formula, space group, case, method, result
Li4PH, "I4_1/a, No. 88", -, PBE+D3, enthalpy of formation -0.59 eV atom⁻¹
LuYSc2O6 (lutetium yttrium scandium oxide), "R32, No. 155", with the lattice vectors of LaYSc2O6, DFT (PBE), calculated band gap 3.35 eV
YPdInO4 (yttrium palladium indium oxide), "I4mm, No. 107", -, MACE-MPA-0 (machine-learned potential), lowest optical-branch frequency at the BZ center (negative for an imaginary mode) -136.0 cm⁻¹
ZnCdGeO4, "Imma, No. 74", -, DFT (PBE), reciprocal of the direction-averaged inverse hole effective mass 1.114 m0